DFT results

[HSE06] O vacancy near the amorphous Al₂O₃/amorphous SiO₂ interface, within a-Al₂O₃, 1.2 Å beyond interface 2, first shell of 2 Al (remark: one site in one model): net magnetic moment (spin only) in charge state 0 = 0.00 Bohr magnetons, d_min(Al–Al) across the vacancy, q = 0 = 2.65 Å
[ωB97M-V//ωB97X-D3(BJ)] the gas-phase dissociation ZrCl(OH)⁻ → Zr(OH)⁻ + Cl (remark: not checked against measurements): energy of dissociation at 0 K = 5.77 eV
[scalar-relativistic PBE0] an isolated pair of neutral Al and Se atoms, lowest electronic state found, head-on collision, by centre-of-mass energy (remark: not checked against measurements): turning-point distance for a collision energy of 1000 eV = 0.4812 Å, turning-point distance for a collision energy of 3000 eV = 0.3172 Å
[RPBE//r2SCAN+rVV10] NiCl2(10-14), ligand transfer Cl* + Zn(C2H5)2 → C2H5* + ZnCl(C2H5), which hands C2H5 to a top Ni atom (originally bonded to 5 Cl), 1.44 nm² cell (remark: not checked against measurements): pre-reaction adsorption energy, negative for a bound state = 0.30 eV, energy of reaction from isolated reactants to desorbed products, with the surface in its most stable structure found = 0.67 eV
[r2SCAN on r2SCAN+rVV10 geometries] amorphous Si₃N₄ slab terminated by NH₂ (4.3 nm⁻²) and NH (4.3 nm⁻²), surface Si atom (bonded to 4 N; 2.6 Å below the surface's top heavy atom; one of 12 alike) (remark: one small patch, and a learned potential made the glass; the surface is metastable, as it has a lower form): atoms-in-molecules (AIM) charge on Si in the ground state = 3.07 e, Si Bader charge (core-hole state, incl. hole charge) = 3.01 e, initial-state ΔBE(Si 2p3/2) range across like atoms (max − min) = 1.01 eV
[r2SCAN ΔSCF on r2SCAN+rVV10 geometries] hydroxylated α-Al2O3(0001), with 15.3 bridging OH per nm², F atom (bonded to Si; accepting 2 H bonds from O; one of 4 alike) of intact adsorbed SiF4, coverage 0.73 per nm² (remark: not checked against measurements; a bond of the surface opens): E_B(F 1s) − E_B(F 1s, F bonded to Si in SiF₄ gas) = -4.38 eV, F 1s XPS shift due to initial-state effects, relative to Si-bound F in SiF₄ vapor = -2.77 eV, F 1s core-level shift minus its initial-state part, relative to F bonded to Si in gas-phase SiF₄ = -1.61 eV
[harmonic transition-state theory on RPBE//rev-vdW-DF2] reaction cyclo[CH2CH2CH2CHCH2CH2CHCH]* → cod* + H* on Al/Ir-terminated IrAl(110), cod: 1,5-cyclooctadiene (remark: the barrier may be too low, as DFT didn't follow the whole path): base-10 logarithm of the forward reaction rate constant in s⁻¹ at 200 °C = 6.0, base-10 logarithm of the forward reaction rate constant in s⁻¹ at 300 °C = 7.2, base-10 logarithm of the forward reaction rate constant in s⁻¹ at 400 °C = 8.1, common logarithm of the rate constant of the back reaction in s⁻¹ per site, at 300 °C and unit coverages = 1.5
[r2SCAN+rVV10] α-cristobalite SiO₂(101) with a single-silanol density of 4.9 nm⁻², reaction O-SiH2(NEt2)* + NH2 → O-SiH(NEt2)* + NH3 (hydrogen abstraction by a radical; following O-H* + SiH2(NEt2)2 → O-SiH2(NEt2)* + HNEt2; the grafted Si is bonded to one O of the surface), periodic cell with a 1.63 nm² cross section: E_HOMO (slab, vs. vacuum, before reaction) = -6.23 eV, vacuum-referenced LUMO level of the slab prior to the reaction = -1.05 eV, Δμ_⊥ per cell (TS minus unreacted surface, positive toward vacuum) = 0.33 e Å
[r2SCAN ΔSCF on r2SCAN+rVV10 geometries] NiAl(110) (clean surface), Cl atom (in Cl3MoO; bonded to Mo, and to Al of the surface; Cl-Mo 2.42 Å, Cl-surface Al 2.39 Å; one of 2 alike) of reacted MoOCl4 (split into Cl3MoO (on Al and Ni) and Cl (on Al and Ni)), θ = 1.08 nm⁻² (remark: not checked against measurements; other products may be lower): Cl 2p3/2 binding energy shift relative to Cl bonded to Mo in gas-phase MoOCl₄ (work function of the adsorbate-free surface added) = -2.04 eV, initial-state term of ΔE_B(Cl 2p3/2) relative to Cl attached to Mo in MoOCl₄ gas, after adding the work function Φ of the adsorbate-free surface = 0.05 eV, final-state contribution to the Cl 2p3/2 core-level shift relative to Cl bonded to Mo in gas-phase MoOCl₄, with the work function of the adsorbate-free surface added = -2.09 eV
[PBE0-D3(BJ)] the gas-phase reaction WO2Cl2 → WOCl2 + O (remark: not checked against measurements; a ground state's spin is unsure): molar enthalpy of reaction at 298 K = 659.9 kJ mol⁻¹, reaction entropy change, ΔS_r, at 298 K and 1 bar = 160 J/(mol K)
[transition-state theory with Eckart tunneling on CCSD(T)//ωB97X-D3(BJ)] bimolecular gas-phase abstraction step H + WCl₆ → WCl₅ + HCl (remark: not checked against measurements; a lower saddle may exist; strong spin-orbit coupling is left out; its basis overbinds saddles with such heavy atoms, so the barrier is probably too low): log10 rate constant (cm3 molecule-1 s-1, 100 °C, high-P limit) = -10.6, log10 rate constant (cm3 molecule-1 s-1, 200 °C, high-P limit) = -10.3, log10 rate constant (cm3 molecule-1 s-1, 300 °C, high-P limit) = -10.1, log10 rate constant (cm3 molecule-1 s-1, 400 °C, high-P limit) = -10.0
[transition-state theory on RPBE//r2SCAN+rVV10] 2×1-reconstructed clean Ge(001), reaction Sn (second layer) + Ge (top layer) → Sn (top layer) + Ge (second layer) (direct exchange between the top two layers; the two bonded atoms swap places directly, with no adatom or vacancy to help), 2.56 nm² slab cell (remark: not checked against measurements; a bare dimer is flat rather than buckled in some state; a structure isn't fully relaxed; its electronic state is in doubt): log₁₀ of the first-order rate constant for barrier crossing at 300 °C, in s⁻¹ = 4.9, log₁₀ of the first-order rate constant for barrier crossing at 400 °C, in s⁻¹ = 6.2, log₁₀ of the first-order rate constant for barrier crossing at 500 °C, in s⁻¹ = 7.1
[HSE06] zinc-blende SiGe in F-43m, vacancy of Si next to interstitial H, an ordered alloy, charge -2, spin 1/2, about Cs symmetry, nucleus: Si with 4 Ge at 2.40 Å, 6.22 Å from the atom with the most spin, mean of 2 alike (remark: the isotropic part lacks core polarization): A_iso(²⁹Si) = -6.47 MHz, axial spin-dipolar term b of the ²⁹Si A-tensor (A∥ = a_iso + 2b) = -0.98 MHz
[B2GP-PLYP-D3(BJ)//ωB97X-D3(BJ)] the gas-phase dissociative ionization e⁻ + Rh(hfac)(C2H4) → Rh(hfac)⁺ + C2H4 + 2 e⁻, hfac: hexafluoroacetylacetonato (remark: not checked against measurements): thermochemical reaction threshold ΔE(0 K) = 10.10 eV
[r2SCAN+rVV10] H-terminated Ge(100)-(2×1), one H per surface dimer atom, GeCl4 adsorbed, lateral cell area: 1.28 nm²: shortest distance from the molecule's Ge to the surface's H = 3.03 Å
[PBE0-D3(BJ)//ωB97X-D3(BJ)] the gas-phase dissociative electron attachment e⁻ + ClF4 → ClF3⁻ + F (remark: not checked against measurements): thermochemical reaction threshold ΔE(0 K) = -2.83 eV